First-principles data

Compound  Symmetry  Functional  Electron effective mass m* [m0]
monoclinic yttrium copper silver selenide (Y₂CuAgSe₄)  #6  PBEsol  0.44
Ba2Ga2Al2Se7S  Cm  r2SCAN  0.34